First-principles data

| Compound | System | Theory | Remark | Energy penalty for substitutional occupancy by Ti relative to its most stable state there [eV] | Relative energy of the substitutional Ti–vacancy pair on Ir sites, referenced to the most stable Ti state there [eV] |
|---|---|---|---|---|---|
| Ti migration along the coincidence-lattice interface of Ir(111) with Si-terminated 3C-SiC(111) | 4:3 coincidence cell, rotation angle 30°, SiC strained by 1.9% and 1.9% | RPBE | the same calculation in r2SCAN missed its lab check; an idealized interface | 0.00 | 1.01 |